amorphous In-Zn mixed oxide with a molar In-to-Zn ratio of 1:5, Zn atom (bonded to 4 O; 3.21 Å from the defect) at an O vacancy holding two H (charge 0; as two H on metals; the missing O was bonded to 2 In and 2 Zn; nearest metals Zn at 2.1 Å, Zn at 2.1 Å, In at 2.2 Å, In at 2.8 Å and Zn at 3.2 Å) / LAK on r²SCAN geometries (remark: such values missed their lab check; a learned potential made the glass) / ⁶⁷Zn quadrupolar coupling constant C_Q: 17.2 MHz
polar orthorhombic ZrO2 (space group 29) with cation-site Nd at 6.25% and compensating O vacancies on 1.56% of the O sublattice, Zr30Nd2O63 SQS (one configuration), (001) film strained biaxially by +2%, collective polarization reversal, o-t-o path / r²SCAN+rVV10 (remark: not checked against measurements; the tetragonal structure is distorted) / energy difference between the reversed and initial states at fixed dopant positions: 25.8 meV per formula unit / P_s along c (ΔP/2): 39.2 μC/cm2
(101)-oriented alpha-cristobalite SiO2 with 4.9 Q3 Si-OH surface sites per nm², band of the antisymmetric deformation of CH3 bonded to Si (6 modes per cell) at the reacting site after the step O-H* + SiMe3(NMe2) → O-SiMe3* + HNMe2, lateral cell size 1.6 nm² / rev-vdW-DF2 (remark: such values missed their lab check in r2SCAN+rVV10; the product may have lower forms) / ω_harm (intensity-weighted mean): 1413 cm-1
monoclinic HfO2 [P21/c], Mg on Hf's site next to Y on Hf's site, charge 0, spin 1/2, about C1 symmetry, nucleus: Y with 7 O at 2.16 to 2.39 Å, part of the defect, 3.23 Å from the atom with the most spin / DD-PBE0 on HSE06 geometries (remark: the isotropic part lacks core polarization) / A_iso(⁸⁹Y): -0.68 MHz / axial component b of the ⁸⁹Y hyperfine tensor (where A∥ = a + 2b): -0.81 MHz
pristine Al(111), Cl atom (bonded to 2 Al of the surface; one of 2 alike) of the adsorbed product of the step WCl4* → WCl3* + Cl* (earlier: WCl5 dissociates at its bond to Cl), adsorbate coverage of 0.91 per nm² / r²SCAN+rVV10 (remark: the product may have lower forms) / min. Cl-Al bond length (to surface): 2.28 Å / length of the longest bond from chlorine to surface aluminum: 2.49 Å / Δz above the uppermost heavy atom of the adsorbate-free surface: 2.8 Å
Ru(tmm)(CO)3 adsorbed on Al/Ru-terminated RuAl(110), tmm: trimethylenemethane / rev-vdW-DF2 (remark: this method missed its lab check on binding energies; a pose with a barely broken bond is lower; some starts fell apart, so it may be short-lived) / harmonic-oscillator adsorption free energy at 10 Pa, 200 °C: -1.64 eV / harmonic-oscillator adsorption free energy at 10 Pa, 300 °C: -1.33 eV / harmonic-oscillator adsorption free energy at 10 Pa, 400 °C: -1.03 eV
solid Hf(C8H13O3)4 (C8H13O3 has SMILES CC([O-])=CC(=O)OC(C)(C)C), hypothetical molecular crystal, I41/a, primitive cell containing 2 f.u., structure prototype: the Zr analog / PBE0-D4//rev-vdW-DF2 (remark: the same calculation in rev-vdW-DF2 missed its lab check on differences between like compounds; melting and decomposition are ignored; this method overstates metal-organics' vapor pressures, on average over tenfold; a very soft mode may overstate the entropy and pressure) / log10 vapour pressure (Pa) at 25 °C: -6.8 / log10 vapour pressure (Pa) at 200 °C: 3.6
reaction Ni(iPr-amd)2(g) + 2 SiH2I2(g) → NiSi2(s) + 2 CH3CH(CH3)NCHCH3(g) + 2 C2H2(g) + 2 HCN(g) + 3 H2(g) + 4 HI(g), iPr-amd: N,N'-diisopropylacetamidinate / r²SCAN+rVV10//rev-vdW-DF2 (remark: this method missed its lab check, putting depositions too far uphill) / E_elec(products) − E_elec(reactants): 11.78 eV / ΔG at 200 °C with each gas at 1 bar: 3.43 eV / ΔG at 300 °C with each gas at 1 bar: 1.97 eV / ΔG at 400 °C with each gas at 1 bar: 0.50 eV
the reaction Al(C2H5)(Cp)* → Al(C2H5)* + (Cp)* on Al-terminated D023-ZrAl3(110) / r²SCAN+rVV10//rev-vdW-DF2 (remark: this method puts whole depositions too far uphill) / Δ_rE for separately adsorbed species: -0.35 eV
As vacancy near the Al2O3/GaAs(001) interface with As termination, 6.5 Å into the GaAs from interface 1, the upper As-terminated (001) face of GaAs against Al2O3, at a site bonded to 4 Ga / TASK (remark: one site in one model; the defect moves or rebonds away from this site; not converged with the cell's size; the same calculation in HSE06 missed its lab check) / energy of the -1/-3 transition level relative to the valence-band edge of GaAs: 0.58 eV
gallium in place of an molybdenum atom in amorphous Mo2C, averaged over sites / PBEsol on r²SCAN geometries (remark: not checked against measurements; a learned potential made the glass; only 1 site gave a value; sites were chosen for an easy hop of the host's atom) / migration barrier into a neighboring Mo vacancy: 0.65 eV / ΔE_a vs Mo self-diffusion, vacancy hop (barrier difference − binding): -0.21 eV
zinc blende SiGe [F-43m, no. 216], C–vacancy complex (C_{Si}–V_{Ge}), chemically ordered alloy, total spin moment of 1 μ_B in the -1 charge state and 0 μ_B in the -2 charge state / DD-r²SCAN (remark: the same atoms are lower as another defect) / ΔQ in the one-dimensional configuration coordinate diagram (-1/-2): 1.58 amu^½ Å / largest single-atom relaxation between charge states -1 and -2: 0.21 Å